DFT results

PET-MAD-S 1.6 (machine-learned potential) gives ordered BeCdS0.5Te1.5 (#25) a modulus of rigidity (Hill average) of 22.69 GPa, a polycrystalline Young's modulus (Hill) of 59.28 GPa, a Poisson's ratio νH in the Hill approximation of 0.306, a polycrystalline longitudinal elastic wave velocity vl of 3.935 km/s, a vt (polycrystal) of 2.080 km/s and a θD^el of 233.6 K. B3PW91 gives Cu2HgSiS2Se2 (#42) a calculated smallest valence-to-conduction band gap at the same k-point of 1.617 eV. EAM (force field) predicts that Al2PdCuTa2 (#12) (remark: doubtful: it relaxed to a cell whose proportions differ from the given one's by over 8%) has a mean atomic volume of 16.1 A^3/atom. DFT (r2SCAN) predicts that ordered In0.8Al0.2P0.8Sb0.2 (#44) (uniaxial strain ε = +0.75% along [010]) has a mean atomic volume of 26.3 A^3/atom.